DFT results

## Ca$_{2}$PdIn$_{8}$ in P4/mmm, #123
HSE03 results
bulk modulus B: 47 GPa

## Ti8N4O in P-4m2, neutral Ti vacancy (next to 3 N and 1 O), 26-atom cell, from the pure elements
r2SCAN results
ΔE$_{f}$: 2.73 eV

## SnSi7C8 in C2
r2SCAN results
theoretical maximum bandgap in the neighbourhood of the Fermi energy: 1.838 eV
theoretical E$_{gap}$ (HOMO-LUMO): 1.838 eV

## Al$_{7}$P$_{2}$As$_{5}$ in Imm2, #44, neutral phosphorus on the arsenic site (site 1 of 3), 28-atom cell, from the pure elements
rMS-RPBEl results
remark: doubtful: it includes the strain energy of another functional's geometry
ΔE$_{f}$: -0.32 eV

## beta-HCoO$_{2}$, (11-20) facet, 11.4 Å film
HISS results
EA: 3.66 eV

## CdYCu in P-62m, #189
PET-MAD-S 1.6 (machine-learned potential) results
bulk modulus B: 68 GPa

## InAl$_{3}$PAs$_{3}$ in R3m, #160, (11-20) facet, 6.1 Å film
r2SCAN results
surface energy γ: 0.86 J/m²

## Zr$_{2}$V$_{3}$Ru in P6$_{3}$/mmc, #194, (10-10) facet, 4.5 Å film
HSE06 results
theoretical E$_{gap}$: 0.00 eV

## La4AgPdNi6As8 in I-42m
r2SCAN results
formation enthalpy: -0.92 eV atom⁻¹

## Mg2La3Au3Sn in Amm2, (010) surface, 6.5 Å film
BEEF-vdW results
remark: doubtful: it includes the strain energy of another functional's geometry
surface energy γ: 1.04 J/m²

## Co$_{2}$AgCu in P3m1, #156
EAM (force field) results
polycrystalline shear modulus in the Voigt-Reuss-Hill approximation: 42.14 GPa
VRH Young's modulus: 115.0 GPa
C$_{11}$: 196.1 GPa
C$_{12}$: 122.1 GPa
C$_{13}$: 97.69 GPa
C$_{33}$: 244.8 GPa

## Ba$_{2}$ZnGa$_{4}$Ge$_{3}$ in P-4m2, #115, neutral zinc on the germanium site (4-fold site), 30-atom cell, from the pure elements
MACE-MPA-0 (machine-learned potential) results
ΔE$_{f}$: -0.09 eV

## Sc$_{2}$Cu$_{2}$Zn in P4/mbm, #127
PBEsol results
formation enthalpy: -0.26 eV atom⁻¹

## RhAuSn$_{2}$ in P-3m1, #164, iron at the rhodium position, 1 in 9
r2SCAN+rVV10 results
remark: doubtful
M$_{tot}$ per cell: 2.402 μ_B

## cubic Mo$_{4}$GaS$_{8}$, tungsten at the molybdenum position, 6.25% W
PBEsol results
lattice parameter a: 9.666 angstrom
average bond length at the dopant site (9 nearest neighbors): 2.567 angstrom
relative change in volume per atom: 0.024 %

## Hf$_{2}$ZnC, slab model of the (10-10) surface, about 8 Å thick (on the ordered crystal's own axes)
r2SCAN results
electron work function: 3.82 eV

## Li$_{3}$BaNb$_{4}$O$_{12}$ in Im-3, #204, gold at the lithium position, 1 in 6
r2SCAN results
density of states within about 0.4 eV of the Fermi energy: 0.145 states/eV per atom

## Li$_{6}$NCl$_{3}$ in P-3m1, #164
PBEsol results
Θ$_{D}$ (elastic): 520.3 K

## NiAu2Zn3 in P4/mmm
PBEsol results
atomic volume: 14.0 Å³/atom

## PbBiO$_{2}$F in P2$_{1}$/m, #11, neutral missing oxygen atom (next to 3 Bi and 1 Pb), 30-atom cell, from the pure elements
r2SCAN+rVV10 results
ΔE$_{f}$: 3.92 eV

## W$_{2}$CoPt$_{4}$Cu in Pmmm, #47, manganese at the copper position, 1 in 4
r2SCAN results
remark: doubtful
M$_{tot}$ per cell: 0.294 μ_B

## LiGdS$_{2}$ in R-3m, #166
PBEsol results
atomic volume: 20.0 Å³/atom

## Sr$_{2}$PdAg$_{3}$Sb$_{4}$ in P-4m2, #115, neutral silver on the antimony site (site 3 of 3), 40-atom cell, from the pure elements
HSE06 results
remark: doubtful: it includes the strain energy of another functional's geometry
ΔE$_{f}$: 1.28 eV

## Pb3SSeTe in C2/m
PET-MAD-S 1.6 (machine-learned potential) results
formation enthalpy: -0.62 eV atom⁻¹